crystal & symmetry & theory & result \\
\hline
AsSiTe2Zr2 & P-4m2 & phonons alone in r2SCAN, at 300 K & electronic mean free path ℓ at room temperature calculated with r²SCAN 14.6 nm \\
Ga2Ge2Li & P3m1 & PBEsol & ωln 13.6 meV; λL (clean limit) 53 nm; clean-limit coherence length 607 nm; superconducting gap variation over the Fermi surface 18 %; λep⟨(ħω)²⟩ 187 meV² \\
AlHgInTe4 & I-4 & r2SCAN & E_form -0.4 eV/atom \\
AuTaTi2 & P4/mmm & r2SCAN & E_hull (compound itself excluded from the hull) 58 meV per atom; DOS at the Fermi level 0.94 per eV per atom \\